Simulation summary

compound & method & remark & standard deviation over samples of the activation energy of the defect's diffusivity at charge +1, 100 to 400 °C [eV] \\
\hline
H interstitial in 10:1:1 (In:Ga:Zn) amorphous In-Ga-Zn oxide & DD-PBE0 + transition-state theory with r2SCAN prefactors & a learned potential made the glass; the activation energy is too high, to judge by measurements & 0.16 \\